We ran r2SCAN meta-GGA on monoclinic (H₃O)LiSeO₄ (Cc, #9) and found that its magnetic moment is 0.00 μB per atom.